Relaxed structures from a DFT study of interstitial K in Al7BN8 (Cm)

They can include metastable forms and reference structures, such as a clean host or a free molecule. Learned potentials proposed many of the starting structures, and made any amorphous part.

A periodic cell (Al42B6KN48, charge -2, net moment 1 μB), relaxed in DD-RSH-CAM with forces of up to 0.19 eV/Å left:
97
Lattice="9.7657 0 0.0055 4.8829 -9.1373 0.0027 -0.0177 0 -10.5579" pbc="T T T"
N 8.016 -9.117 -10.537
Al 9.903 -9.133 -10.523
N 12.835 -6.086 -10.475
N 8.015 -3.055 -10.537
Al 9.902 -3.04 -10.523
Al 9.829 -6.086 -10.441
Al 4.946 -6.085 -10.231
N 8.059 -6.085 -10.022
Al 2.526 -1.502 -9.668
N 5.529 -1.547 -9.655
Al 7.409 -1.532 -9.666
N 10.411 -1.487 -9.653
N 10.443 -7.634 -9.596
Al 12.288 -7.608 -9.607
Al 2.522 -4.563 -9.612
N 10.442 -4.538 -9.597
N 5.524 -7.666 -9.509
Al 7.418 -7.672 -9.494
N 5.523 -4.505 -9.509
Al 7.417 -4.499 -9.494
Al 4.996 -1.498 -7.889
Al 9.879 -1.536 -7.886
Al 9.871 -7.631 -7.839
N 12.851 -7.47 -7.756
N 3.084 -4.7 -7.761
Al 9.871 -4.541 -7.84
N 7.968 -1.611 -7.84
N 3.086 -1.422 -7.843
N 7.958 -7.819 -7.691
Al 5.001 -7.614 -7.745
Al 5 -4.558 -7.745
N 7.959 -4.353 -7.69
Al 7.428 -6.085 -6.956
N 10.624 -6.085 -7.02
B 12.287 -6.085 -6.974
Al 2.544 -3.033 -6.986
N 5.751 -2.982 -7.023
B 7.413 -2.984 -6.992
N 10.479 -3.026 -6.996
N 0.869 -0.052 -7.025
B 2.53 -0.049 -6.995
N 5.597 -0.007 -6.999
Al 7.428 0 -6.983
N 5.59 -6.085 -6.905
N 7.922 -2.93 -5.504
N 3.039 -0.103 -5.507
N 12.831 -6.085 -5.392
Al 9.798 -9.128 -5.282
Al 9.928 -6.086 -5.27
N 3.193 -3.03 -5.266
Al 5.068 -2.954 -5.303
Al 9.797 -3.043 -5.282
Al 0.186 -0.08 -5.305
N 8.076 -0.005 -5.264
N 8.045 -6.085 -5.207
Al 4.969 -6.086 -5.101
Al 7.469 -7.735 -4.473
Al 7.467 -4.436 -4.473
N 5.608 -7.731 -4.426
N 10.47 -7.621 -4.442
Al 12.294 -7.642 -4.416
N 10.469 -4.55 -4.442
Al 2.527 -4.528 -4.421
N 5.606 -4.44 -4.427
Al 2.543 -1.559 -4.345
N 10.421 -1.581 -4.332
N 5.538 -1.453 -4.335
Al 7.426 -1.475 -4.341
N 8.235 -8.159 -2.895
N 8.234 -4.013 -2.896
N 4.601 -6.085 -2.846
Al 4.778 -7.896 -2.744
Al 4.777 -4.274 -2.745
Al 9.975 -7.698 -2.643
Al 9.974 -4.475 -2.644
Al 9.836 -1.574 -2.561
Al 4.952 -1.461 -2.565
N 12.659 -7.855 -2.532
N 2.893 -4.315 -2.536
N 3.056 -1.764 -2.494
N 7.94 -1.269 -2.49
K 7.472 -6.085 -1.845
B 2.446 -3.033 -1.754
N 10.373 -6.087 -1.72
Al 12.329 -6.085 -1.729
N 5.581 -2.99 -1.73
N 10.637 -3.009 -1.678
Al 7.431 -2.906 -1.742
Al 2.549 -0.128 -1.746
N 0.699 -0.044 -1.733
N 5.756 -0.028 -1.682
B 7.33 -0.002 -1.75
B 5.07 -6.086 -1.613
N 12.818 -9.12 -0.087
N 3.052 -3.05 -0.092
Al 4.938 -9.098 0.002
Al 4.938 -3.073 0.003

A periodic cell (Al42B6KN48, charge -3), relaxed in DD-RSH-CAM with forces of up to 0.17 eV/Å left:
97
Lattice="9.7657 0 0.0055 4.8829 -9.1373 0.0027 -0.0177 0 -10.5579" pbc="T T T"
Al 9.724 -6.079 -10.495
N 12.855 -6.077 -10.492
Al 4.965 -6.048 -10.497
Al 4.869 -3.016 -10.493
Al 9.846 -3.035 -10.474
N 7.95 -2.997 -10.397
Al 2.474 -1.451 -9.775
N 10.417 -1.461 -9.756
Al 7.389 -1.336 -9.758
Al 7.339 -7.646 -9.698
N 5.452 -7.612 -9.641
N 10.373 -7.59 -9.614
Al 12.258 -7.587 -9.613
N 10.305 -4.577 -9.57
Al 12.166 -4.598 -9.603
N 5.474 -4.518 -9.552
N 5.491 -1.484 -9.605
Al 7.368 -4.56 -9.521
N 8.248 -0.753 -8.271
Al 9.98 -1.329 -7.959
N 7.903 -7.757 -7.876
Al 4.857 -7.6 -7.873
Al 4.713 -1.386 -7.89
N 2.879 -1.251 -7.935
Al 9.815 -7.604 -7.843
N 12.761 -7.286 -7.762
N 2.862 -4.708 -7.786
Al 4.732 -4.594 -7.831
N 8.005 -4.76 -7.702
Al 9.902 -4.537 -7.675
K 7.139 -2.558 -7.213
B 7.313 -9.073 -7.084
N 5.722 -9.003 -7.002
Al 12.267 -8.902 -7.019
Al 7.257 -6.283 -6.995
N 5.457 -6.069 -6.988
N 10.617 -6.146 -6.998
B 12.171 -6.044 -7.036
N 4.798 -2.986 -7.01
Al 2.639 -2.935 -6.957
N 10.459 -2.864 -7.042
N 5.542 0 -6.994
B 8.385 -4.524 -6.088
N 7.85 -9.095 -5.618
Al 5.009 -9.135 -5.262
N 12.747 -6.056 -5.335
N 7.936 -5.959 -5.277
Al 9.886 -5.948 -5.284
Al 9.885 -3.139 -5.261
N 7.979 -0.027 -5.277
Al 9.712 -9.12 -5.244
Al 4.853 -6.087 -5.242
Al 4.785 -3.021 -5.186
N 7.975 -3.266 -5.071
N 2.945 -2.974 -5.096
N 10.328 -7.57 -4.383
Al 12.211 -7.621 -4.376
N 5.502 -1.523 -4.365
N 5.507 -7.579 -4.349
N 5.399 -4.565 -4.289
Al 2.49 -4.527 -4.251
Al 7.4 -1.555 -4.319
N 10.339 -1.523 -4.332
Al 7.418 -7.771 -4.243
N 10.444 -4.578 -4.189
Al 2.479 -1.378 -4.23
Al 7.249 -4.656 -4.103
N 12.79 -7.714 -2.56
Al 4.965 -7.586 -2.575
Al 9.741 -7.594 -2.6
Al 4.86 -1.48 -2.584
Al 9.856 -1.508 -2.552
Al 9.818 -4.585 -2.49
Al 4.89 -4.51 -2.489
N 7.92 -1.382 -2.491
N 7.854 -7.224 -2.412
N 7.885 -4.641 -2.354
N 3.019 -4.486 -2.415
N 2.974 -1.845 -2.367
Al 7.43 -9.11 -1.903
N 10.586 -9.104 -1.757
B 12.22 -9.072 -1.764
N 5.552 -9.098 -1.739
N 10.395 -6.118 -1.651
Al 12.232 -6.124 -1.663
N 5.658 -6.026 -1.678
B 2.453 -3.095 -1.65
N 10.541 -3.068 -1.659
N 5.524 -2.987 -1.665
B 7.336 -6.004 -1.628
Al 7.36 -2.983 -1.611
N 12.734 -9.034 -0.289
N 8.029 -9.089 -0.085
Al 4.867 -9.104 -0.032
Al 9.888 -9.096 -0.012
N 7.841 -6.044 -0.039
N 2.994 -3.086 -0.041

A periodic cell (Al42B6KN48, charge +1), relaxed in HSE06:
97
Lattice="9.7657 0 0.0055 4.8829 -9.1373 0.0027 -0.0177 0 -10.5579" pbc="T T T"
N 8.015 -9.13 -10.544
Al 5.003 -6.119 -10.531
N 12.898 -6.131 -10.541
Al 5.003 -0.004 -10.531
Al 12.217 -4.624 -9.777
Al 2.452 -1.501 -9.782
Al 7.363 -4.568 -9.694
N 10.382 -4.617 -9.746
Al 7.363 -1.557 -9.695
N 10.383 -1.506 -9.746
N 5.466 -7.664 -9.605
Al 7.346 -7.681 -9.619
N 10.349 -7.598 -9.602
Al 12.229 -7.58 -9.616
N 5.457 -4.558 -9.595
N 5.456 -1.565 -9.594
N 8.228 -4.452 -7.961
N 8.227 -1.674 -7.964
N 2.699 -4.813 -7.857
Al 10.247 -4.762 -7.922
Al 4.644 -4.643 -7.917
Al 4.645 -1.481 -7.917
Al 10.243 -1.362 -7.922
N 2.701 -1.308 -7.857
N 7.899 -7.732 -7.768
Al 9.813 -7.72 -7.839
Al 4.932 -7.541 -7.841
N 12.784 -7.529 -7.764
B 8.75 -3.062 -7.685
B 7.263 -9.026 -6.952
N 5.545 -5.979 -7.031
Al 7.423 -6.041 -7.011
Al 2.671 -3.062 -6.969
N 4.563 -3.062 -7.023
N 10.107 -3.062 -7.029
N 5.544 -0.144 -7.03
Al 7.422 -0.082 -7.01
N 5.677 -8.991 -6.932
N 10.562 -6.271 -6.931
B 12.146 -6.239 -6.949
K 6.784 -3.06 -6.471
N 7.854 -9.129 -5.421
N 12.738 -6.133 -5.418
Al 4.872 -6.072 -5.287
Al 4.872 -0.052 -5.287
Al 4.93 -9.109 -5.219
Al 9.814 -6.154 -5.217
N 7.94 -6.054 -5.248
N 7.938 -0.072 -5.248
N 2.775 -3.063 -5.132
Al 4.615 -3.062 -5.123
Al 9.794 -3.062 -5.047
N 8.083 -3.062 -4.486
N 10.342 -7.7 -4.352
Al 12.224 -7.676 -4.364
N 5.459 -7.562 -4.355
Al 7.341 -7.587 -4.367
N 5.424 -4.559 -4.357
N 5.422 -1.565 -4.357
N 10.353 -4.672 -4.314
Al 12.171 -4.64 -4.302
Al 2.406 -1.486 -4.307
N 10.354 -1.453 -4.313
Al 7.343 -4.661 -4.142
Al 7.343 -1.464 -4.141
Al 4.926 -7.623 -2.574
Al 9.809 -7.638 -2.572
Al 9.778 -4.628 -2.555
Al 9.778 -1.497 -2.555
N 12.777 -7.745 -2.524
N 7.896 -7.519 -2.528
Al 4.918 -4.578 -2.549
N 3.01 -4.462 -2.496
N 3.008 -1.664 -2.497
Al 4.917 -1.546 -2.549
N 7.872 -4.836 -2.361
N 7.873 -1.289 -2.36
B 2.429 -3.063 -1.76
N 10.558 -3.062 -1.774
N 5.522 -9.124 -1.708
Al 7.358 -9.134 -1.702
N 5.682 -6.111 -1.717
B 7.316 -6.125 -1.667
N 10.405 -6.137 -1.706
Al 12.241 -6.128 -1.699
N 5.534 -3.061 -1.716
Al 7.378 -3.062 -1.744
N 5.681 -0.012 -1.717
B 7.316 0.001 -1.667
N 2.994 -3.063 -0.154
N 12.71 -9.111 -0.078
N 7.827 -6.151 -0.081
Al 14.607 -9.127 -0.007
Al 9.725 -6.135 -0.01
Al 4.891 -3.062 0.002
N 7.988 -3.062 -0.002
Al 9.866 -3.062 -0.027

A periodic cell (Al42B6KN48, charge +1), relaxed in DD-RSH-CAM:
97
Lattice="9.7657 0 0.0055 4.8829 -9.1373 0.0027 -0.0177 0 -10.5579" pbc="T T T"
Al 4.872 -3.061 -10.553
N 8.011 -9.131 -10.543
Al 4.998 -6.118 -10.531
N 12.895 -6.13 -10.542
Al 4.998 -0.006 -10.532
Al 12.217 -4.624 -9.775
Al 2.452 -1.501 -9.781
Al 7.364 -4.566 -9.696
N 10.384 -4.617 -9.746
Al 7.363 -1.559 -9.698
N 10.385 -1.505 -9.745
N 5.467 -7.66 -9.608
Al 7.346 -7.68 -9.622
N 10.35 -7.602 -9.604
Al 12.229 -7.581 -9.619
N 5.456 -4.559 -9.597
N 5.456 -1.563 -9.595
N 8.224 -4.451 -7.966
N 8.222 -1.675 -7.968
N 2.705 -4.809 -7.856
Al 10.242 -4.757 -7.922
Al 4.649 -4.643 -7.917
Al 4.648 -1.482 -7.916
Al 10.238 -1.366 -7.923
N 2.705 -1.311 -7.858
N 7.897 -7.73 -7.768
Al 9.812 -7.716 -7.84
Al 4.931 -7.543 -7.845
N 12.783 -7.532 -7.764
B 8.744 -3.062 -7.688
B 7.259 -9.027 -6.951
N 5.542 -5.984 -7.031
Al 7.419 -6.044 -7.005
Al 2.69 -3.061 -6.97
N 4.573 -3.063 -7.021
N 10.094 -3.061 -7.033
N 5.54 -0.14 -7.031
Al 7.417 -0.079 -7.004
N 5.674 -8.995 -6.934
N 10.561 -6.266 -6.933
B 12.144 -6.238 -6.949
K 6.785 -3.061 -6.468
N 7.852 -9.131 -5.418
N 12.737 -6.132 -5.416
Al 4.871 -6.072 -5.287
Al 4.87 -0.052 -5.287
Al 4.933 -9.11 -5.217
Al 9.817 -6.153 -5.216
N 7.942 -6.053 -5.247
N 7.941 -0.072 -5.246
N 2.786 -3.064 -5.135
Al 4.623 -3.063 -5.121
Al 9.789 -3.062 -5.045
N 8.082 -3.062 -4.487
N 10.343 -7.7 -4.354
Al 12.224 -7.677 -4.364
N 5.46 -7.562 -4.356
Al 7.342 -7.585 -4.368
N 5.424 -4.562 -4.356
N 5.422 -1.561 -4.355
N 10.354 -4.669 -4.314
Al 12.17 -4.634 -4.303
Al 2.404 -1.493 -4.31
N 10.354 -1.456 -4.313
Al 7.345 -4.659 -4.142
Al 7.343 -1.465 -4.141
Al 4.928 -7.625 -2.575
Al 9.811 -7.637 -2.573
Al 9.781 -4.63 -2.555
Al 9.781 -1.494 -2.554
N 12.779 -7.742 -2.526
N 7.898 -7.522 -2.53
Al 4.918 -4.575 -2.549
N 3.01 -4.465 -2.498
N 3.007 -1.662 -2.499
Al 4.916 -1.548 -2.548
N 7.873 -4.834 -2.363
N 7.874 -1.29 -2.362
B 2.428 -3.064 -1.76
N 10.555 -3.062 -1.772
N 5.523 -9.123 -1.707
Al 7.358 -9.134 -1.701
N 5.68 -6.111 -1.717
B 7.316 -6.12 -1.667
N 10.405 -6.138 -1.704
Al 12.239 -6.13 -1.698
N 5.533 -3.061 -1.713
Al 7.374 -3.062 -1.74
N 5.679 -0.012 -1.717
B 7.317 -0.004 -1.667
N 2.994 -3.063 -0.152
N 12.713 -9.113 -0.077
N 7.831 -6.149 -0.081
Al 14.61 -9.126 -0.005
Al 9.727 -6.136 -0.007
N 7.99 -3.062 -0.005
Al 9.868 -3.062 -0.024

A periodic cell (Al42B6KN48, atomic moments summing to 0.5 μB), relaxed in r2SCAN with forces of up to 0.15 eV/Å left:
97
Lattice="9.7657 0 0.0055 4.8829 -9.1373 0.0027 -0.0177 0 -10.5579" pbc="T T T"
Al 9.855 -9.11 -10.523
Al 9.691 -6.066 -10.529
Al 5.035 -6.036 -10.526
Al 5.006 -3.07 -10.513
Al 9.659 -3.036 -10.472
Al -0.007 -0.009 -10.547
N 3.096 -3.286 -10.407
N 7.803 -3.015 -10.394
Al 7.333 -7.637 -9.659
N 5.442 -7.62 -9.642
Al 12.242 -7.553 -9.629
N 10.368 -7.548 -9.625
N 10.277 -4.564 -9.568
Al 2.505 -1.552 -9.62
N 5.435 -1.497 -9.598
Al 7.301 -1.485 -9.574
N 10.379 -1.535 -9.639
N 5.504 -4.574 -9.529
Al 7.34 -4.548 -9.545
Al 12.112 -4.624 -9.362
N 7.894 -7.701 -7.851
Al 4.926 -7.574 -7.857
Al 9.816 -7.59 -7.845
N 12.777 -7.433 -7.797
Al 4.94 -4.568 -7.789
Al 9.769 -4.526 -7.768
N 7.905 -1.618 -7.76
Al 4.928 -1.484 -7.821
Al 9.825 -1.52 -7.844
N 3.016 -1.407 -7.789
N 7.887 -4.418 -7.716
N 3.011 -4.704 -7.643
N 5.672 -9.107 -7.044
B 7.318 -9.064 -7.045
N 10.405 -9.093 -6.985
Al 12.243 -9.099 -6.978
N 5.519 -6.093 -6.951
Al 7.357 -6.091 -6.955
N 10.56 -6.061 -6.967
N 5.677 -3.024 -6.98
B 7.322 -3.034 -6.956
B 12.194 -6.061 -6.911
Al 2.483 -3.014 -6.887
N 10.412 -3.017 -6.938
N 7.828 -9.028 -5.575
N 7.882 -3.036 -5.367
Al 5.012 -9.099 -5.271
Al 9.717 -9.107 -5.261
N 12.912 -9.094 -5.272
N 12.722 -6.092 -5.335
Al 4.858 -6.089 -5.239
N 8.007 -6.067 -5.238
Al 9.879 -6.061 -5.21
Al 4.986 -3.015 -5.222
Al 9.78 -3.02 -5.205
N 3.094 -3 -5.126
N 5.559 -1.469 -4.456
Al 2.517 -1.333 -4.487
Al 12.228 -7.657 -4.351
N 5.446 -4.573 -4.352
Al 7.316 -4.582 -4.379
Al 7.375 -1.458 -4.426
N 5.498 -7.577 -4.335
Al 7.385 -7.571 -4.343
N 10.35 -7.618 -4.331
Al 2.509 -4.565 -4.273
N 10.388 -4.526 -4.27
N 10.39 -1.492 -4.311
N 3.4 -0.707 -3.014
Al 5.098 -1.345 -2.663
Al 4.947 -7.604 -2.565
Al 9.721 -7.622 -2.578
Al 9.62 -4.604 -2.564
Al 9.609 -1.399 -2.602
N 7.759 -1.259 -2.562
N 12.803 -7.79 -2.516
N 7.859 -7.27 -2.483
N 7.731 -4.694 -2.538
Al 5.085 -4.542 -2.518
N 3.179 -4.764 -2.399
K 2.267 -2.547 -2.003
Al 7.387 -8.896 -1.751
B 7.276 -6.028 -1.765
B 12.178 -9.089 -1.748
N 10.62 -9.019 -1.673
Al 12.125 -6.288 -1.745
N 5.697 -6.109 -1.703
N 10.334 -6.076 -1.705
Al 7.519 -2.975 -1.68
N 9.692 -3.001 -1.73
N 5.53 -2.915 -1.739
N 0.663 -0.003 -1.719
B 3.371 -4.513 -0.833
N 12.765 -9.092 -0.069
N 7.838 -6.059 -0.06
N 12.849 -5.923 -0.017
N 3.099 -0.033 -0.008
